TaN (P-6m2), cleavage fracture on a (10-10) plane decorated with Al_Ta substitutional defects, WC-type structure, 2.95 Al per nm² or 1 per 4 primitive surface cells, neutral cell, cleaved between planes 1.70 Å apart, N-terminated on one side and Ta-terminated on the other; r²SCAN (remark: not checked against measurements; r2SCAN probably overstates the clean faces' magnetism); change in unrelaxed cleavage energy per Al atom with respect to the pristine crystal -3.10 eV; maximum traction under rigid separation 49.6 GPa; relative change in cohesive strength (peak traction) vs. the pure crystal -21.1 %